harmonic transition-state theory on rev-vdW-DF2 gives Ir(CH<sub>2</sub>CHCH)(CO)<sub>3</sub>(ads) → Ir(CO)<sub>3</sub>(ads) + CH<sub>2</sub>CHCH(ads) on Ir(100) (remark: this method missed its lab check on barriers) a log10(k<sub>f</sub>/s⁻¹) at 200 °C of 11.3, a log10(k<sub>f</sub>/s⁻¹) at 300 °C of 11.6, a log10(k<sub>f</sub>/s⁻¹) at 400 °C of 11.7 and a log10 of the reverse rate constant in s⁻¹ at 300 °C, per site at unit coverages of 7.8.